First-principles data

PET-OMat corrected by r2SCAN, by classical dynamics run on Ba₂NdNbO₆ (space group No. 12) finished: average coefficient of linear thermal expansion between 300 K and 1200 K from MD simulations using a DFT-corrected machine-learning potential = 10.3 ppm/°C
PET-MAD corrected by r2SCAN run on berlinite (AlPO4) (space group P3121) finished: average coefficient of linear thermal expansion between 300 K and 1200 K from MD simulations using a DFT-corrected machine-learning potential = 14.5 ppm/°C, unsigned secant linear expansion coefficient α from 300 K to 1200 K = 14.5 ppm/°C
PET-MAD corrected by r2SCAN, by classical dynamics run on ThTiO₄ (space group No. 141), temperature: 1200 finished: average coefficient of linear thermal expansion between 300 K and 1200 K from MD simulations using a DFT-corrected machine-learning potential = 4.3 ppm/°C
PET-MAD corrected by r2SCAN run on ZnSiO3 (space group Cmme), temperature: 1200 finished: average coefficient of linear thermal expansion between 300 K and 1200 K from MD simulations using a DFT-corrected machine-learning potential = -2.3 ppm/°C, axial CTE anisotropy α_max − α_min (300–1200 K, MD with a DFT-corrected potential) = 8.0 ppm/°C, unsigned secant linear expansion coefficient α from 300 K to 1200 K = 2.3 ppm/°C